Gd$_{2}$Cr$_{3}$S$_{12}$ (P-1, #2) by HSE06 => calculated bandgap energy 0.81 eV
Au2P2S6 (R-3m) by HSE06 => calculated bandgap energy 1.97 eV
SrV3Si2 (P2/m) by r²SCAN => calculated bandgap energy 0.00 eV
NaNiO2 (C2/c) by HSE06 => calculated bandgap energy 1.49 eV